N5 Sn2 Ti3 (space group C2/m, monoclinic) was studied in r²SCAN, where its electronic DOS in a window of about ±0.2 eV centered on the Fermi energy equals 0.415 states/eV per atom.
Within GGA-PBEsol, the (100) surface of MgSn2Sb2 (space group Cmc21) (7.1 Å film) is found to have an electronic DOS in a window of about ±0.2 eV centered on the Fermi energy of 0.314 states/eV per atom.
A (110) slab of Hf2 In1 Zn1 (space group P4/mmm, tetragonal) (6.4 Å slab) was studied in GGA-PBEsol, where its electronic DOS in a window of about ±0.2 eV centered on the Fermi energy equals 1.089 states/eV per atom.
Within GGA-PBEsol, TiCuGeSi (space group P4/nmm) is found to have an electronic DOS in a window of about ±0.2 eV centered on the Fermi energy of 0.503 states/eV per atom, a Voigt–Reuss–Hill shear modulus of 90.19 GPa, a Young's modulus (Voigt–Reuss–Hill average) of 222.8 GPa, a stiffness matrix element C11 of 241.7 GPa, a stiffness matrix element C12 of 114.2 GPa and a stiffness matrix element C13 of 88.09 GPa.
Within HSE, Pd2 Sn1 Ti1 (space group I4/mmm, tetragonal) is found to have an electronic DOS in a window of about ±0.2 eV centered on the Fermi energy of 0.374 states/eV per atom and a mean magnitude of the group velocity on the Fermi surface of 3.942 10⁵ m/s.
A (100) slab of Co7 Cu1 (space group Imm2, orthorhombic) (6.1 Å slab) was studied in DFT-LDA, where its electronic DOS in a window of about ±0.2 eV centered on the Fermi energy equals 1.258 states/eV per atom, its spin polarisation in the vicinity of the Fermi level equals -74.52 % and its maximum local spin moment equals 1.886 μB.
A (10-10) slab of Pd1 Sn1 U1 (space group P6_3/mmc, hexagonal) (8.5 Å slab) was studied in PBEsol+D3(BJ), where its electronic DOS in a window of about ±0.2 eV centered on the Fermi energy equals 1.640 states/eV per atom, its spin polarisation in the vicinity of the Fermi level equals 63.00 % and its maximum local spin moment equals 2.168 μB.
Within r²SCAN, the (110) surface of Co2Pd2Ni (space group I4mm) (3.7 Å film) is found to have an electronic DOS in a window of about ±0.2 eV centered on the Fermi energy of 0.796 states/eV per atom, a spin polarisation in the vicinity of the Fermi level of -66.24 % and a maximum local spin moment of 2.185 μB.
A (010) slab of Ag1 Au5 (space group Cmmm, orthorhombic) (12.4 Å slab) was studied in PBEsol+D3(BJ), where its electronic DOS in a window of about ±0.2 eV centered on the Fermi energy equals 0.263 states/eV per atom.
Within HISS+SOC, Nb2 Si2 W1 (space group P4/mbm, tetragonal) is found to have an electronic DOS in a window of about ±0.2 eV centered on the Fermi energy of 0.397 states/eV per atom.
Within r²SCAN, Au2 Ti1 Zn2 (space group Cmcm, orthorhombic) is found to have an electronic DOS in a window of about ±0.2 eV centered on the Fermi energy of 0.388 states/eV per atom.
Cu1 Hf1 In1 Pt1 (space group F-43m, cubic) was studied in r²SCAN, where its electronic DOS in a window of about ±0.2 eV centered on the Fermi energy equals 0.343 states/eV per atom and its mean magnitude of the group velocity on the Fermi surface equals 4.942 10⁵ m/s.